Simulation summary

When pyridine adsorbed on clean IrO<sub>2</sub>(110) (coverage 0.83 × 10¹⁴ cm⁻², molecular state) is calculated with r2SCAN+rVV10 (remark: the thin slab distorts), the minimum N-Ir distance between adsorbate N and surface Ir is 2.06 Å and the largest change in d(C–N) from the free to the adsorbed molecule is 0.014 Å.